HSE06, as a correction to r2SCAN+rVV10 run on Cs2AgYF6 (Fm-3m), (110) surface, against: InP (remark: about 1.4 eV less on a face of like energy) finished: E_vac − E_VBM (HSE06) = 6.97 eV, electron affinity (EA) from the HSE06 hybrid functional = 1.67 eV
HSE06, as a correction to r2SCAN+rVV10 run on Tl2WOS3 (Pnma), (001)-oriented surface, against: water finished: E_vac − E_VBM (HSE06) = 5.87 eV, electron affinity (EA) from the HSE06 hybrid functional = 2.73 eV
HSE06, as a correction to r2SCAN+rVV10 run on Rb2Li2SeS (P4mm), (001)-oriented surface finished: E_vac − E_VBM (HSE06) = 2.87 eV, electron affinity (EA) from the HSE06 hybrid functional = -0.74 eV
HSE06, as a correction to r2SCAN+rVV10 run on ordered W0.75Mo0.25Se2 (P-6m2), (0001)-oriented surface finished: E_vac − E_VBM (HSE06) = 5.03 eV, electron affinity (EA) from the HSE06 hybrid functional = 3.86 eV
HSE06, as a correction to r2SCAN+rVV10 run on Cs6Sb2Se7 (P21), (10-1)-oriented surface finished: E_vac − E_VBM (HSE06) = 4.46 eV, HSE06 electron affinity of the most stable surface = 2.38 eV
HSE06, as a correction to r2SCAN+rVV10 run on Na2Te (P63/mmc), (11-22)-oriented surface finished: E_vac − E_VBM (HSE06) = 5.10 eV, HSE06 electron affinity of the most stable surface = 2.54 eV
HSE06, as a correction to r2SCAN run on SrTh(BO3)2 (Pmn21), (100)-oriented surface, against: GaN finished: E_vac − E_VBM (HSE06) = 7.76 eV, electron affinity (EA) from the HSE06 hybrid functional = 1.16 eV
HSE06, as a correction to r2SCAN+rVV10 run on ZnCrO4 (Cmcm), (011)-oriented surface finished: E_vac − E_VBM (HSE06) = 8.90 eV, HSE06 electron affinity of the most stable surface = 5.56 eV